Simulation summary

| Formula | Symmetry | Functional | Result |
|---|---|---|---|
| ruthenium manganese silicide (Ru2MnSi) | P4/mmm, no. 123 | r2SCAN | ε′(633 nm) 8.9; imaginary permittivity ε″ at 633 nm 24 |
| LiHgI3 | Cmc21 | r2SCAN shifted to the HSE06 gap with spin–orbit coupling | refractive index at 589 nm for light polarized along a 2.34; refractive index nb at 589 nm 2.34; n (E ∥ c, λ = 589 nm) 2.55 |